| formula | space group | functional | magnetic moment per atom [μB/atom] |
|---|---|---|---|
| EuBO3 | P-1 | r2SCAN | 1.20 |
| Ca2 O8 Pt3 | C2/m | r2SCAN+U+rVV10 | 0.00 |
| Be1 Li4 N2 | P6$_3$/mmc | r2SCAN | 0.00 |
| Lu2 O6 Sr3 | R-3c | r2SCAN | 0.00 |